{"compound": "tetragonal Na2BrF", "space_group": "P4/mmm, No. 123", "method": "DFT-PBEsol", "remark": "doubtful: the cell and its end members may not have kept one structure", "ΔE_mix vs. Fm-3m NaF and Fm-3m NaBr [meV per atom]": 204.4}